When Se2SnTe2Zr in #12 is calculated with DFT-LDA, the density of states within about 0.2 eV of the Fermi energy is 0.420 states/eV per atom.